DFT results

r2SCAN on HSE06 geometries predicts that Pt on Ga's site in wurtzite GaN in P63mc (charge 0, spin 3/2, about C3v symmetry, nucleus: Ga with 4 N at 1.93 to 1.95 Å, 3.2 Å from the atom with the most spin, mean of 3 alike) (remark: the sign means little, as η is near 1) has a quadrupole coupling eQVzz/h of ⁶⁹Ga of 4.83 MHz.

hybrid DFT (HSE06) gives interstitial oxygen in β-gallia in C2/m (charge -1, spin 1/2, about Ci symmetry, nucleus: Ga with 4 O at 1.83 to 1.91 Å, 4.58 Å from the atom with the most spin, mean of 2 alike) (remark: this charge is never the stable one) a quadrupole coupling eQVzz/h of ⁶⁹Ga of 26.5 MHz, a field-gradient asymmetry η of 0.33 and a net spin on the atom (in its Voronoi cell) of 0.001 electrons.